Computed values

| Crystal | Space group | Case | Theory | d_min(Ti-Cu) [Å] | Displacement of Ti from the ideal lattice site [Å] |
|---|---|---|---|---|---|
| Cu | Fm-3m | pair of substitutional Co and Ti atoms on the Cu sublattice, 108-site supercell, pair separation 3.60 Å, lattice-site separation 3.57 Å, 4 common host neighbors | r2SCAN | 2.56 | 0.01 |